## tetragonal NbW5Mo2 (space group I4/mmm, No. 139)
DFT (r2SCAN) results
interband ε2 (0.5 eV): 33
interband ε2 (0.75 eV): 24
interband ε2 (1 eV): 23
interband ε2 (1.25 eV): 29
interband ε2 (1.5 eV): 32
interband ε2 (2 eV): 27

## CaBiAuSe3 (space group P21/m)
r2SCAN+rVV10 results
interband ε2 (3 eV): 17
interband ε2 (5 eV): 8.2

## cubic CaMgIn2 (space group Fm-3m, No. 225)
DFT (r2SCAN) results
interband ε2 (3 eV): 16
interband ε2 (5 eV): 2.5

## monoclinic Sc6SbAs2S3 (space group C2/m, No. 12)
DFT (r2SCAN) results
interband ε2 (3 eV): 9.1
interband ε2 (5 eV): 7.9

## HfNbS4 (space group C2/m)
r2SCAN+rVV10 results
interband ε2 (0.5 eV): 3.0
interband ε2 (0.75 eV): 1.4
interband ε2 (1 eV): 1.1
interband ε2 (1.25 eV): 1.8
interband ε2 (1.5 eV): 4.7
interband ε2 (2 eV): 8.6

## monoclinic Ni3Rh (space group C2/m, No. 12)
DFT (r2SCAN) results
interband ε2 (0.5 eV): 100
interband ε2 (0.75 eV): 63
interband ε2 (1 eV): 51
interband ε2 (1.25 eV): 45
interband ε2 (1.5 eV): 38
interband ε2 (2 eV): 27

## tetragonal TiCuSi2 (space group I4/mmm, No. 139)
DFT (r2SCAN) results
interband ε2 (0.5 eV): 34
interband ε2 (0.75 eV): 30
interband ε2 (1 eV): 28
interband ε2 (1.25 eV): 33
interband ε2 (1.5 eV): 37
interband ε2 (2 eV): 24

## Mg2AuAl3 (space group P63/mmc)
DFT (r2SCAN) results
interband ε2 (0.5 eV): 69
interband ε2 (0.75 eV): 67
interband ε2 (1 eV): 69
interband ε2 (1.25 eV): 61
interband ε2 (1.5 eV): 40
interband ε2 (2 eV): 34